{"compound": "HfN4NbTa2", "space_group": "P3m1", "system": "(11-20) surface plane, slab thickness = 7.5 Å", "method": "mBEEF", "work function [eV]": 4.1}
{"compound": "Ta", "space_group": "Im-3m", "system": "(001) surface, 4.9 Å film", "method": "DFT (r2SCAN)", "work function [eV]": 3.7, "measured": "work function 4.15 eV (single crystal, (001) face)"}
{"compound": "Nb3Ta2Zr", "space_group": "P4/mmm", "system": "(110) surface plane, slab thickness = 9.3 Å", "method": "hybrid DFT (HSE06)", "work function [eV]": 4.6}
{"compound": "CoPt", "space_group": "R3m", "system": "(11-20) surface plane, slab thickness = 4.0 Å", "method": "BEEF-vdW", "work function [eV]": 5.1}
{"compound": "In2Pd", "space_group": "I4/mcm", "system": "(100) surface plane, slab thickness = 9.8 Å", "method": "DFT-PBEsol", "work function [eV]": 4.0}
{"compound": "NiCu4Al5", "space_group": "P4/mmm", "system": "(101) surface, 11.6 Å film", "method": "mBEEF", "work function [eV]": 4.6}
{"compound": "InS2Se2Ta2", "space_group": "Imm2", "system": "(100) surface plane, slab thickness = 5.1 Å", "method": "r²SCAN+SOC", "remark": "doubtful", "work function [eV]": 4.5}
{"compound": "FePd8", "space_group": "I4/mmm", "system": "(110) surface plane, slab thickness = 11.6 Å", "method": "BEEF-vdW", "work function [eV]": 5.2}
{"compound": "MgS3Y2", "space_group": "I4/mmm", "system": "(001) surface plane, slab thickness = 8.2 Å", "method": "vdW-DF3-opt2", "work function [eV]": 2.5}
{"compound": "GaLa2Ni2", "space_group": "Cmmm", "system": "(100) surface plane, slab thickness = 7.9 Å", "method": "optB88-vdW", "work function [eV]": 2.5}
{"compound": "Ge3Sn", "space_group": "Imm2", "system": "(010) surface plane, d_slab = 20.5 Å, hydrogen termination", "method": "r²SCAN+D3(BJ)", "work function [eV]": 4.3}
{"compound": "FeGaV", "system": "(110)-oriented film, about 10 Å thick, with indium in place of the outermost gallium", "method": "optB88-vdW", "work function [eV]": 4.3}
{"compound": "Pt8Ge", "space_group": "I4/mmm", "system": "(001) surface, 7.9 Å film", "method": "DFT-PBEsol", "work function [eV]": 5.6}
{"compound": "Ti2Pt3Zn2", "space_group": "R-3m", "system": "(0001) surface, 19.9 Å film", "method": "DFT (LDA)", "work function [eV]": 4.7}
{"compound": "AgMnSe2", "space_group": "R3m", "system": "(11-20) surface plane, slab thickness = 5.5 Å", "method": "DFT (r2SCAN)", "remark": "not the ground state", "work function [eV]": 5.2}
{"compound": "Hf6ZnSn2", "system": "(10-10) film, about 13 Å thick (on the ordered crystal's own axes), with Pb for the outermost Sn", "method": "hybrid DFT (HSE06)", "work function [eV]": 4.0}
{"compound": "YScNi2Zn", "space_group": "Imm2", "system": "(100) surface, 10.3 Å film", "method": "DFT-PBEsol", "work function [eV]": 3.7}
{"compound": "AuNi3Sn3", "space_group": "Cm", "system": "(010) surface plane, slab thickness = 6.0 Å", "method": "EV93", "work function [eV]": 4.0}
{"compound": "Ga2Ti", "space_group": "I4_1/amd", "system": "(001) surface plane, slab thickness = 18.1 Å", "method": "DFT (r2SCAN)", "work function [eV]": 4.1}
{"compound": "Sc6Au5Ag", "system": "(010) film, about 7 Å thick ({110} on the underlying cubic axes), with Pd for the outermost Au", "method": "mBEEF", "work function [eV]": 3.5}
{"compound": "Ta2Te3", "system": "substitutional Cl impurity at the Te site (Cl_{Te}) (site 2 of 3) in a sheet, 1 of 18 replaced", "method": "DFT (r2SCAN)", "work function [eV]": 4.8}
{"compound": "B2Mg", "system": "(10-11)-oriented film, about 11 Å thick, with aluminum in place of the outermost magnesium", "method": "DFT (r2SCAN)", "work function [eV]": 4.4}
{"compound": "Ir5Sc4Ti", "space_group": "P4/mmm", "system": "(101) surface plane, slab thickness = 12.2 Å", "method": "DFT-PBEsol", "work function [eV]": 3.7}
{"compound": "Zr2CoSi", "space_group": "Pmc21", "system": "(010) surface, 15.9 Å film", "method": "optB88-vdW", "work function [eV]": 3.6}
{"compound": "CoPt2", "space_group": "I4/mmm", "system": "(100) surface plane, slab thickness = 4.0 Å", "method": "DFT-PBEsol", "work function [eV]": 5.0}
{"compound": "Mo2NiRh", "space_group": "Pmmm", "system": "(110) surface plane, slab thickness = 8.8 Å", "method": "DFT (r2SCAN)", "work function [eV]": 4.9}
{"compound": "La2Rh2Zn", "system": "(001)-oriented film, ~12 Å thick, indexed on the ordered crystal's axes", "method": "hybrid DFT (HSE06)", "work function [eV]": 3.4}
{"compound": "V9Mo", "space_group": "C2/m", "system": "(110) surface, 8.0 Å film", "method": "r²SCAN-L", "work function [eV]": 4.2}
{"compound": "FePdSb4", "space_group": "P2_1/c", "system": "(001) surface plane, slab thickness = 12.8 Å", "method": "hybrid DFT (HSE06)", "work function [eV]": 4.2}
{"compound": "BiIn", "space_group": "I4/m", "system": "(110) surface plane, slab thickness = 8.5 Å", "method": "GAM", "work function [eV]": 3.9}
{"compound": "AlF6In2", "space_group": "C2/m", "system": "(010) surface plane, slab thickness = 3.6 Å", "method": "DFT (LDA)", "remark": "doubtful", "work function [eV]": 6.1}
{"compound": "AlBa2GaPd6", "space_group": "R-3", "system": "(11-20) surface plane, slab thickness = 13.3 Å", "method": "HISS", "work function [eV]": 3.5}